We ran PET-OMAD-S (machine-learned potential) on a neutral yttrium-on-indium antisite defect (YIn) in InSc₂YN₄ in P2/m, monoclinic (32-atom cell, from the pure elements) and found that its defect formation energy is -4.00 eV.

We ran PBE on ZrGeSb in P4/nmm, tetragonal and found that its theoretical band gap is 0.00 eV.